DFT results

According to HISS, interstitial C near the interface of amorphous SiO2 on amorphous InGaZnO4 (1.4 Å into the amorphous InGaZnO4 from interface 2, bonded to 1 Ga + 2 O at charge +2, bonded to 2 O + 1 Zn at charge 0) (remark: one site in one model; the glass itself may hold the carrier; includes a wider rearrangement of the stack; the defect moves or rebonds away from this site; not converged with the cell's size; the same calculation in HSE06 missed its lab check) has an ε(+2/0) − E$_{VBM}$, a-InGaZnO$_{4}$ of 2.88 eV.